Calculations on an O atom (neighbours Zn at 1.94 Å (which has 5 O), Zn at 1.97 Å (4 O), Zn at 2.12 Å (4 O), In at 2.14 Å (4 O); 3.42 Å from the defect) at an O vacancy holding two H (charge +1; as H2; the missing O was bonded to 2 In and 2 Zn; nearest metals In at 2.1 Å, Zn at 2.3 Å, In at 2.6 Å, Zn at 3.0 Å and Ga at 3.4 Å) in amorphous multicomponent oxide with In, Ga and Zn cations in a mole ratio of 1:1:2 with HSE06 on r2SCAN geometries (remark: a learned potential made the glass; it may ionize in a larger cell; this form is never the stable one in HSE06) yield a spin-up minus spin-down s-electron count in the atomic PAW sphere of 0.010 electrons and a p-electron spin moment of the atom within its PAW sphere of 0.071 electrons.
Calculations on an O atom (neighbours Ga at 1.86 Å (which has 4 O), Zn at 1.99 Å (4 O), Zn at 2.03 Å (4 O), In at 2.34 Å (6 O); 2.31 Å from the defect) at interstitial H (charge 0; as H on metal; nearest metals Zn at 1.7 Å, In at 1.9 Å, Ga at 2.8 Å, Zn at 2.8 Å and In at 2.9 Å) in a-InGaZnO4 with HSE06 on r2SCAN geometries (remark: a learned potential made the glass; the structure isn't a minimum in HSE06; this form is never the stable one in HSE06) yield a spin-up minus spin-down s-electron count in the atomic PAW sphere of 0.005 electrons and a p-electron spin moment of the atom within its PAW sphere of 0.139 electrons.
Calculations on an O atom (neighbours Ga at 1.86 Å (which has 4 O), Ga at 1.87 Å (3 O), Ga at 1.95 Å (5 O); 2.95 Å from the defect) at an O vacancy (charge +1; the missing O was bonded to 3 Ga; nearest metals Ga at 1.7 Å, Ga at 2.5 Å, Ga at 2.6 Å, Ga at 3.6 Å and Ga at 3.6 Å) in a-Ga2O3 with LAK on r2SCAN geometries (remark: a learned potential made the glass; this form is never the stable one in HSE06) yield a spin-up minus spin-down s-electron count in the atomic PAW sphere of 0.008 electrons and a p-electron spin moment of the atom within its PAW sphere of 0.045 electrons.
With HSE06 on r2SCAN geometries, we obtain for an O atom (neighbours Zn at 1.93 Å (which has 3 O), Zn at 2.03 Å (4 O), Zn at 2.07 Å (3 O), Zn at 2.14 Å (4 O); 3.1 Å from the defect) at an O vacancy holding one H (charge 0; as H on metal; the missing O was bonded to 4 Zn; nearest metals Zn at 1.7 Å, Zn at 2.1 Å, Zn at 2.2 Å, Zn at 2.7 Å and Ga at 3.2 Å) in amorphous Ga-Zn oxide (Ga:Zn = 1:5) (remark: a learned potential made the glass; it may ionize in a larger cell; this form is never the stable one in HSE06) a spin-up minus spin-down s-electron count in the atomic PAW sphere of 0.014 electrons and a p-electron spin moment of the atom within its PAW sphere of 0.033 electrons.